We ran PBE0@PBE on Bi₂GaAlO₆ [P6̄m2] and found that its calculated band-gap energy is 3.17 eV. When chalcopyrite MgSiP₂ [I4̄2d] is calculated with DFT (PBEsol), the elastic stiffness constant C33 is 78.47 GPa, the elastic stiffness constant C44 is 50.04 GPa, the Poisson's ratio (Hill) is 0.315, the longitudinal sound speed in the polycrystalline material is 7.188 km/s, the transverse wave speed c_T in a polycrystalline solid is 3.739 km/s and the elastic-constant Debye temperature T_D is 453.6 K. When GaBN₂ [P6̄2m] is calculated with PBE0@PBE, the calculated minimum direct energy gap is 4.335 eV. When RbH2PO4 [P21/m] is calculated with DFT (PBE), the calculated band-gap energy is 5.00 eV. When Ti4In2BO [P-3m1] is calculated with MACE-MPA-0 (machine-learned potential), the G_H is 55.88 GPa, the E_VRH is 146.1 GPa, the elastic stiffness constant C11 is 178.4 GPa, the elastic stiffness constant C12 is 90.65 GPa, the elastic stiffness constant C13 is 91.72 GPa and the elastic stiffness constant C33 is 247.1 GPa. We ran DFT (PBEsol) on NaCuO [I4/mmm] and found that its hole effective mass (harmonic mean over directions) is 3.436 m0. When Cd₂Ge₂N₃Cl₃ [R3] is calculated with DFT (PBEsol), the mean atomic volume is 16.5 A^3/atom. We ran rSCAN on GaAl₂P₃ [I4̄m2] (-2% equibiaxial strain in (100)) and found that its conduction-band effective mass is 0.34 m0.